First-principles data

solid Pr(C13H23)3 (C13H23 has SMILES C=C(C=C([CH2-])C(C)(C)C)C(C)(C)C) (P-1 molecular crystal with 2 formula units in the primitive unit cell) was studied in rev-vdW-DF2, where its calculated density equals 1.221 g/cm³.
Lanthanum replacing hafnium (La_Hf) in ferroelectric orthorhombic hafnia (total magnetic moment 1 μB for q = 0 and 0 μB for q = -1) was studied in DD-r2SCAN (remark: the same atoms are lower as another defect; from an extrapolated curve; such values missed their lab check), where its ΔE_rel at q = 0, initial geometry q = -1 equals 1.18 eV and its S (q = 0, from the q = -1 geometry) equals 34.
Molybdenum replacing tantalum (Mo_Ta) in ferroelectric strontium bismuth tantalate was studied in HSE06, where its ZPL energy for hole capture by the 0 charge state equals 2.45 eV, its relaxation energy for hole capture in charge state 0 equals 0.99 eV, its average phonon energy for hole capture in charge state 0 equals 86 meV, its lower bound on the HR factor for hole capture at charge 0 equals 11.5, its classical activation barrier to radiationless hole capture at a centre of charge 0 equals 0.54 eV and its emission peak energy for radiative hole capture in charge state 0 equals 1.46 eV.
Within r2SCAN + one-dimensional multiphonon theory with HSE06 coupling, silver replacing titanium (Ag_Ti) in tetragonal STO in No. 140 (total magnetic moment 0 μB for q = +1 and 1 μB for q = 0) (remark: the same atoms are lower as another defect; one charge is never the lowest (negative U); the carrier changes its orbital on the way; depends on the cell's size; may include a distortion of the host itself; from an extrapolated curve; other routes probably dominate; such values missed their lab check badly, and real capture can be far faster) is found to have a direct multiphonon-emission cross section for conduction-band electron capture at 300 K, q = +1 of 5.3e-18 cm².
Within HSE06 on r2SCAN+rVV10 geometries, antipolar orthorhombic (Pbca) ZrO2 with Mg on 6.25% of the cation sites and compensating vacancies on 3.12% of the O sites (clamped to the polar phase's (001) plane at +2% biaxial strain, in its own lowest orientation, one quasi-random Zr30Mg2O62 cell) (remark: not checked against measurements) is found to have a ΔE relative to the polar Pca2_1 film of -8.5 meV per formula unit.
Within rev-vdW-DF2//r2SCAN+rVV10, the etch step *PdCl + *Cl → PdCl2(g) (the Pd is an adatom, and takes Cl from the terrace) on Pd(111) with 1.0×10¹⁴ cm⁻² Cl adsorbed on the terrace (1.05 nm² slab cell) (remark: not checked against measurements; a higher saddle may lie on the way; its electronic state is in doubt; the open-shell product is less sure) is found to have an overall barrier including desorption (largest rise from any state to a later one) of 3.80 eV.
The band of the O-H stretch of OH bonded to Si (one mode per cell) at the reacting site after the step O-H* + RuCpEt(CO)2 → O-Ru(C5H5)(CO)2* + C2H6 on α-cristobalite SiO2(101) with 4.9 single silanols per nm² (1.6 nm² cell) was studied in rev-vdW-DF2 (remark: not checked against measurements; the product may have lower forms), where its infrared intensity I⊥ (per cell, field perpendicular to the surface plane) equals 5.1 km/mol.
Within r2SCAN ΔSCF, amorphous gallium zinc oxide with an atomic Ga:Zn ratio of 1:5 (undefected host, quenched structure no. 6) (remark: such values missed their lab check; a learned potential made the glass) is found to have an average O 1s − Ga 2p core-level binding energy difference minus that of crystalline β-Ga2O3 of -0.22 eV and a Δ[EB(O 1s) − EB(Zn 2p)] (mean binding energies, relative to crystalline ZnO) of -0.42 eV.